Calculated properties

When a neutral Ta-on-Ti antisite in Ta2WTiSi4 in Pmm2 (32-atom cell, from the pure elements) is calculated with r2SCAN+rVV10 (remark: doubtful: it includes the strain energy of another functional's geometry), the formation energy is 0.49 eV. When the neutral indium vacancy in ScInO3 in #148 (40-atom supercell, elemental reference states) is calculated with DFT (PBEsol), the formation energy is 8.73 eV. When the neutral zinc vacancy in ordered Hg0.5Zn0.5Te in #115 (32-atom supercell, elemental reference states) is calculated with PET-OMAD-S (machine-learned potential), the formation energy is 1.75 eV. When a neutral In vacancy (site 1 of 2) in bixbyite In2O3 in Ia-3 (40-atom cell, In-rich) is calculated with PET-OMat-S (machine-learned potential), the formation energy is 8.60 eV.